Simulation summary

1. ordered Mg0.125Hg0.25Zn0.625Te (space group P3m1): GGA-PBEsol K0 45 GPa
2. GaGeO3 (space group P-31m), -1.2% uniaxial strain along [11-20]: HSE calculated Eg^dir 4.125 eV
3. ZnCu2SiS2Se2 (space group Fmm2): GGA-PBEsol hole eff. mass (directional harmonic avg.) 0.339 m0, Hill-averaged shear modulus GH 33.41 GPa, E_Hill 88.23 GPa, Voigt-Reuss-Hill Poisson ratio ν_VRH 0.321, longitudinal sound velocity vl (polycrystalline) 5.125 km/s
4. Ge2Si (space group Imm2), -1.5% uniaxial strain along [001]: Tersoff (force field) E(ε) − E(0) 1.691 meV/atom, uniaxial stress σ (positive in tension) -1.652 GPa
5. TaAgCo2 (space group P4/mmm): GGA-PBEsol lowest q = 0 optical phonon frequency ν_opt (minus sign if imaginary) 116.1 cm-1, ρph(300 K) in the ab plane 20.37 uOhm cm, ρc (phonon-limited, 300 K) 17.90 uOhm cm, λ 0.079, electronic mean free path at room temperature 20.33 nm
6. ordered Ba0.75Sr0.25GaSi (space group P-6m2), -1.5% uniaxial strain along [0001]: GGA-PBEsol (remark: without LO-TO splitting) highest phonon wavenumber at q = 0 (without LO–TO splitting) 353 cm-1
7. KCdSbBrCl5 (space group P1): HSE cell volume per atom 33 Å3/atom
8. ScAg3As2O8 (space group C2/m), at 6 GPa: r²SCAN (remark: without LO-TO splitting) highest phonon wavenumber at q = 0 (without LO–TO splitting) 879 cm-1
9. ScAsS3Se (space group P1): r2SCAN+D3(BJ) (remark: doubtful) ε∞ (isotropic average) 6.707, static refractive index n(0) averaged over directions 2.590
10. Pd3Ge2 (space group P-3m1): HSE average DOS within approximately ±0.2 eV of the Fermi level 0.412 states/eV per atom
11. Ti5Si (space group R32): HSE12s lowest q = 0 optical phonon frequency ν_opt (minus sign if imaginary) 126.7 cm-1
12. Al2CuZnPt4 (space group Cmmm): N12 average DOS within approximately ±0.2 eV of the Fermi level 0.212 states/eV per atom
13. Ta2Ca4O9 (space group P6_3/m): r2SCAN+D3(BJ)-ATM calculated energy band gap 5.1 eV
14. Bi2SnAu3 (space group I4/mmm): SevenNet-0 (machine-learned potential) (remark: without LO-TO splitting) highest phonon wavenumber at q = 0 (without LO–TO splitting) 106 cm-1
15. V5Pt (space group Cmmm), on the lattice of Ta5Pt: GGA-PBEsol net spin moment 0.0 μ_B/atom
16. Ag2PbSe2 (space group I4/mmm): LDA reflectivity R(λ = 589 nm) 44.10 %, real part of the complex refractive index at 589 nm 3.799, extinction coefficient at 589 nm 2.038, real part of the complex refractive index at 193 nm 1.536, extinction coefficient at 193 nm 2.051